Calculated properties

We ran r2SCAN+rVV10 on a surface Si atom (bonded to 3 O, and to Cl of the adsorbate; 1.5 Å below the adsorbate-free surface's top heavy atom) beside reacted SiCl4 (split into Cl3Si (on O) and Cl (on Si)) on dried amorphous SiO2, with strained, exposed Si and 1.4 free OH per nm² (coverage 0.69 per nm²) (remark: one small patch, and a learned potential made the glass; the surface is metastable, as it has a lower form; other products may be lower) and found that its length of the shortest silicon–oxygen bond is 1.61 Å, its maximum bond distance r$_{max}$(Si–O) is 1.62 Å and its Si–Cl(ads) bond length is 2.03 Å. When a periodically ordered alloy containing 1 Sn_Ge per 2 Ge lattice sites in Ge in Fd-3m (GeSn (F-43m), uncharged cell, pure shear stress on (111) along [11-2], other stresses zero) is calculated with DFT (PBEsol) (remark: not checked against measurements; earlier instabilities weren't tested), the theoretical strength in shear τ$_{th}$ (first local maximum of the Cauchy stress) is 3.09 GPa, the engineering shear strain at peak shear stress is 21 % and the change in ideal shear strength relative to the pure host is -34.8 %. We ran PBE0-D3(BJ) on r2SCAN+rVV10 geometries on the reaction Al-N + H2O → Al-OH + H-N of one molecule with one Al-N bond in amorphous-phase Al$_{3}$O$_{3}$N (reaction at Al having 2 Al–O and 2 Al–N bonds, cleaving a representative 1.89 Å bond to N that is 4-fold coordinated by Al at 95°, 105° and 127° to the cleaved bond) (remark: a learned potential made the glass; the molecule falls apart with no barrier; the attacked bond doesn't fully break) and found that its calculated HOMO–LUMO gap of the product cell at Γ is 5.45 eV. When the gas-phase reaction Ta2(CH3O)10 → 2 Ta(CH3O)5 is calculated with PBE0-D3(BJ) (remark: not checked against measurements), the dissociation enthalpy (T = 298 K) is 141.1 kJ mol⁻¹ and the reaction entropy at 298 K and 1 bar is 243 J/(mol K). We ran HSE06 + Boltzmann transport with a constant relaxation time on monoclinic La$_{7}$Os$_{4}$C$_{9}$ in C2/m (r2SCAN-relaxed structure, b < c < a) (remark: the same calculation in r2SCAN missed its lab check on Hall coefficients for a constant mean free path) and found that its ordinary Hall coefficient R$_{0}$ in the weak-field limit at 295 K, averaged over directions (negative for electron-like carriers) is 9.96 ×10⁻¹⁰ m³/C. We ran r2SCAN+rVV10 on a bilayer of α-In2Se3-type In2S3 (fourfold side down) on α-In2Se3-type In2S3 (fourfold side up) in AcBbA AbBcA stacking (anion positions in capital letters, lowest atomic plane first) (remark: not checked against measurements; a layer's own planes slip at some shifts, so it may keep its form only by symmetry) and found that its stacking energy relative to AcBbA BcCaB is 88.88 meV per unit cell and its interlayer gap Δz between the interfacial atomic planes is 3.800 Å. When O(ads) on Mo(110) with an existing CO coverage of 12.5 nm⁻² (simulation cell of 1.12 nm² in the surface plane) is calculated with rev-vdW-DF2, the net charge of the adsorbed species by Bader analysis is -1.00 e, the work function shift upon adsorption is 0.32 eV and the harmonic ν$_{max}$ of the adsorbate is 544 cm⁻¹. When cyclo[CH2CH2CH2CH2CH2] adsorbed on Si-terminated C49-TiSi2(021) (axes a < c < b) is calculated with rev-vdW-DF2, the longest intra-adsorbate C-C bond length is 1.56 Å. We ran LAK on r2SCAN geometries on an O atom (bonded to 2 In and 1 Ga; 2.99 Å from the defect) at an O vacancy (charge +2; the missing O was bonded to 2 In and 2 Zn; nearest metals In at 2.2 Å, In at 2.3 Å, Zn at 2.4 Å, Zn at 2.8 Å and Zn at 3.0 Å) in amorphous phase of In-Ga-Zn-O with 3:1:1 cation stoichiometry (remark: such values missed their lab check; a learned potential made the glass) and found that its ¹⁷O C_Q is 2.65 MHz. We ran PBEsol ΔSCF on r2SCAN+rVV10 geometries on an F atom (bonded to Si; one of 2 alike) of intact adsorbed SiF4 on clean AlN(10-10) (adsorbed at an areal density of 1.08/nm²) (remark: not checked against measurements; at best metastable, as a reacted form is lower; less sure, as electrons probably drifted into a level that the hole pulls down) and found that its F 1s core-level shift (CLS) from the line of F bound to Si in gas-phase SiF$_{4}$ is -0.72 eV. When the Si-N bond-breaking step in wet etching of SiCN (modeled by the Si(CH$_{3}$)(NH$_{2}$)$_{2}$-NHSiH$_{3}$ cluster) by liquid water (microsolvated by 3 additional waters, in pure water, associative channel) is calculated with LC-ωPBE-D3(BJ)/SMD//B3LYP-D4 (remark: this method missed its lab check; in ωB97M-V/SMD it lies below a neighboring minimum, so is no barrier from that side), the free energy of the H-transfer transition state TS3 relative to the isolated reactants at 25 °C is 21.5 kJ mol⁻¹. We ran r2SCAN+rVV10//rev-vdW-DF2 on the reaction AlH(CH3)2Cl* + TiCl3* → Ti(CH3)Cl3* + AlH(CH3)Cl* on Al-terminated γ-TiAl(110) (remark: the same calculation in rev-vdW-DF2 missed its lab check; a bond is so stretched that an adsorbate may be little more than its pieces; the energy of spin polarization is rev-vdW-DF2's; the slab's lower magnetic state isn't used) and found that its activation barrier from reactants adsorbed at infinite separation is 0.65 eV. When wurtzite GaN with Nd on 16.7% of the cation sites (stress-free, one quasi-random Ga40Nd8N48 cell) is calculated with HSE06 hybrid DFT (remark: not checked against measurements), the lattice parameter a is 3.313 Å and the lattice constant c is 5.305 Å. We ran scalar-relativistic r2SCAN on the isolated neutral F–Co diatomic system (lowest-energy state found, zero impact parameter, as a function of c.m. collision energy) (remark: not checked against measurements) and found that its turning-point distance for a collision energy of 300 eV is 0.567 Å, its turning-point distance for a collision energy of 1000 eV is 0.3933 Å and its turning-point distance for a collision energy of 3000 eV is 0.2486 Å. When an unsupported 6-cation-layer slab model of the (11-20) surface of α-Al$_{2}$O$_{3}$ (corundum, R-3c) (indexed with a = 4.8 Å, b = 4.8 Å, c = 13.0 Å, slab cell relaxed in plane, per-area values normalized to the as-cut area, no adsorbates) is calculated with PBEsol on r2SCAN+rVV10 geometries (remark: not checked against measurements), the surface energy γ (mean of both faces) is 2.15 J m⁻², the energy relative to the bulk α (corundum, R-3c) phase is 398.0 meV per cation and the absolute difference in E$_{vac}$ between the top and bottom surfaces is 0.00 eV. We ran r2SCAN on r2SCAN+rVV10 geometries on the reaction Si-CH3 + NH3 → Si-NH2 + CH4 of one molecule with one Si-CH3 bond in porous organosilicate glass (SiCOH) with two methyl groups to three Si (modelled as Si27C18O45H54) (at one 1.84 Å bond picked for a low transition state and for a low product, with the attacked Si bonded to 3 O and 1 C, and the leaving C to 3 H and 1 Si at angles of 111°, 111° and 111° to the bond) (remark: barely checked against measurements; the glass is a bond-switching model; probably about 0.2 eV too low, to judge by coupled cluster on molecules) and found that its TS energy (relative to the isolated molecule and bare glass) is 2.12 eV and its energy barrier relative to the most stable pre-reaction complex at the bond is 2.36 eV. When the sublimation Ga2(C8H15N2)2(Me)4(s) → Ga2(C8H15N2)2(Me)4(g) (C8H15N2 has SMILES CC(C)(C)N=C1CCC[N-]1) (molecular crystal, space group P21/c, 4 formula units per primitive cell, hypothetical packing copied from the Al analogue) is calculated with rev-vdW-DF2 (remark: this method missed its lab check on differences between like compounds; this functional's sublimation energies depend on the pseudopotentials), the static sublimation energy without vibrational contributions is 142.0 kJ mol⁻¹, the estimated sublimation enthalpy ΔH$_{sub}$ at 298 K (static ΔE$_{sub}$ − 2RT) is 137.1 kJ mol⁻¹, the E$_{coh}$ (relative to isolated molecules at the in-crystal geometry) is 148.8 kJ mol⁻¹ and the energy change on relaxing an isolated molecule from its crystal geometry is -6.8 kJ mol⁻¹. When the CsCl-type RuAl(110) / 4 atomic planes of rock-salt TiN(001) / CsCl-type RuAl(110) junction (bottom-up layer order, 7:10:7 surface meshes in the common cell, largest strain 0.9%, in-plane misorientation of close-packed rows 9° between layers 1 and 2 and 9° between layers 2 and 3) is calculated with PBEsol + Landauer transport (remark: the same calculation in r2SCAN missed its lab check on sharp joins of pure metals; an idealized interface; a lower structure may exist), the resistance-area product is 4.19 fΩ m², the R̄ is 85.1 % and the areal Landauer conductance is 0.2031 ×10¹⁵ S/m². When the gas-phase reaction Zr(CH3O)(MeCp)2(CH3) → Zr(CH3O)(MeCp)2 + CH3 is calculated with optB88-vdW//PBE0-D3(BJ) (remark: not checked against measurements), the ΔH_298K of reaction is 246.7 kJ mol⁻¹. We ran scalar-relativistic r2SCAN on the isolated neutral Ne–Zr diatomic system (for the lowest-energy unrestricted determinant found) (remark: spin-contaminated, so the true ground state's may differ) and found that its excess of α over β electrons at an interatomic distance of 1.1 Å is 0.00, its excess of α over β electrons at an interatomic distance of 1.2 Å is 0.00, its excess of α over β electrons at an interatomic distance of 1.3 Å is 0.00, its excess of α over β electrons at an interatomic distance of 1.4 Å is 0.00, its excess of α over β electrons at an interatomic distance of 1.5 Å is 0.00 and its excess of α over β electrons at an interatomic distance of 1.6 Å is 2. We ran CCSD(T)//PBE0-D3(BJ) on the gas-phase reaction Zn(nBu)Cl → ZnHCl + C4H8 (C4H8: 1-butene) (remark: not checked against measurements) and found that its enthalpy of activation, ΔH‡, at T = 298 K for one step is 197.9 kJ mol⁻¹. When the gas-phase dissociative electron attachment e⁻ + Pd(PF3) → Pd + PF3⁻ is calculated with CCSD(T)//ωB97X-D3(BJ) (remark: not checked against measurements), the reaction threshold energy from thermochemistry at 0 K is 2.51 eV. When an O vacancy near the interface of HfO2/SiO2 on Si(001) (0.9 Å into the amorphous SiO2 from interface 4, the lower (001) face of Si against SiO2, at a site bonded to 2 Si) is calculated with HSE06 hybrid DFT (remark: one site in one model; shallow levels aren't counted), the single stable charge state over the full range of E$_{F}$ in the Si gap is 0.00 e. When an O atom (of a hydroxyl; neighbours In at 2.21 Å (which has 6 O), In at 2.33 Å (6 O), In at 2.44 Å (5 O); H at 1.005 Å; 1.01 Å from the defect) at interstitial H (charge +1; as a hydroxyl; nearest metals In at 2.5 Å, In at 2.6 Å, In at 2.7 Å, In at 2.7 Å and In at 3.0 Å) in amorphous phase of In-Ga-Zn-O with 5:1:3 cation stoichiometry (spectral broadening 1 eV, measured ZnO peak used as the energy calibration standard) is calculated with LAK with a full core hole on r2SCAN geometries (remark: such values missed their lab check; a learned potential made the glass), the O K-edge XANES onset energy at σ = 0.25 Mb is 532.80 eV, the center of gravity of the O K-edge absorption from 528 to 548 eV is 538.91 eV, the E$_{peak}$ (O K-edge XAS, peak 1 of 2) is 534.3 eV and the O K-edge XAS peak position (peak 2 of 2) is 539.1 eV. When Ge:Si (Fd-3m, [Si] = 6.8×10²⁰ cm⁻³, 1.56% of Ge sites) (periodically repeated neutral dopants, lattice constants fixed at the undoped r2SCAN values, no SOC, L-point conduction band edge) is calculated with HSE06 on r2SCAN geometries (remark: not checked against measurements), the electron–dopant scattering potential (rms matrix element × cell volume) for states 0.96 Å⁻¹ apart and 0.02 eV from the band edge is 16 eV Å³. We ran r2SCAN+rVV10 on a full inhibitor layer of bis(dimethylamino)dimethylsilane (bound by SiMe2(NMe2)2 → SiC4H12N* + C2H6N*) on clean W(110) surface (in-plane cell area 1.48 nm², areal density of 1.3 molecules/nm²) and found that its average Si-W bond length to the surface is 2.73 Å, its average N-W bond length to the surface is 2.28 Å, its mean Bader charge summed over the atoms of a molecule's largest adsorbed fragment is -0.38 e and its inhibitor-induced change in the dipole moment of the cell, relative to the uninhibited surface, positive if its positive end points away from the surface is 1.54 e Å. When a substitutional Si impurity at the As site in cubic AlAs (in the q = -1 charge state) is calculated with DFT (PBEsol), the silicon–aluminum distance for the 4 closest aluminum neighbors is 2.40 Å and the Si–Al stretching force constant for the 4 nearest Al neighbors is 7.3 eV/Å². We ran optB88-vdW//rev-vdW-DF2 on the reaction Co(tmeda)* → Co(CH3N(CH3)CH2CHN(CH3)CH3)* + H* on Si-terminated CoSi2(111) (tmeda: tetramethylethylenediamine) (remark: this method puts whole depositions too far uphill) and found that its energy change of the surface reaction, each species adsorbed on its own is 0.00 eV. When the breaking of the Sn-O bond by HCl(aq) in tin silicate modeled as the cluster Sn(OH)$_{3}$-OSi(OH)$_{3}$ (extra explicit H2O: 3, etchant: 1 mol/L, preassociated, pathway: metal binds incoming ligand first) is calculated with PBE0-D3(BJ)/SMD//B3LYP-D4 (remark: this method missed its lab check; includes the metal's uptake of water; the metal may hold too few waters; forms with a further bridge, which can be much lower, were left out), the Gibbs free energy of the product complex relative to the separated reactants at 25 °C is -59.5 kJ mol⁻¹. We ran HSE06 on r2SCAN geometries on atomic Na incorporated interstitially in silicon-rich a-SiN:H ([H] = 13 at.%) (E$_{F}$ = E$_{g}$/2 above the VBM) (remark: not checked against measurements; the glass is a bond-switching model) and found that its preferred charge state is 1 e. We ran scalar-relativistic r2SCAN on an isolated pair of neutral V and Hf atoms (lowest electronic state found, head-on collision, by centre-of-mass energy) (remark: not checked against measurements) and found that its turning-point distance for a collision energy of 300 eV is 0.832 Å, its turning-point distance for a collision energy of 1000 eV is 0.619 Å and its turning-point distance for a collision energy of 3000 eV is 0.4452 Å. When the reaction Ru(CH2CHCHCH2)* → Ru(CH2CHCHCH)* + H* on Ru(0001) precovered with 11.8 O per nm² (1.02 nm² cell) is calculated with harmonic transition-state theory on optB88-vdW//rev-vdW-DF2 (remark: the same calculation in rev-vdW-DF2 missed its lab check on clean surfaces' barriers; the barrier may be too high, as the path starts above the reactants' lowest state), the log10 of the rate constant of the forward reaction in s⁻¹ at 200 °C is -1.4, the log10 of the rate constant of the forward reaction in s⁻¹ at 300 °C is 1.0, the log10 of the rate constant of the forward reaction in s⁻¹ at 400 °C is 2.8 and the log10 of the backward rate constant in site⁻¹ s⁻¹ at 300 °C and unit coverages is 7.7.